DFT results

4H-silicon carbide (P63mc, hexagonal), pair made of the nitrogen interstitial and fluorine incorporated on the carbon sublattice, 4H polytype, charge +1, spin 1/2, on the hexagonal site of C, about Cs symmetry, nucleus: C with 4 Si at 1.85 to 1.89 Å, 2.64 Å from the atom with the most spin, mean of 2 alike by DD-PBE0 on HSE06 geometries (remark: a lower, rearranged state exists) → ¹³C Fermi contact term a 2.81 MHz, ¹³C anisotropic hyperfine parameter b (A∥ = a + 2b) 2.60 MHz, Voronoi atomic spin population ρ 0.018 electrons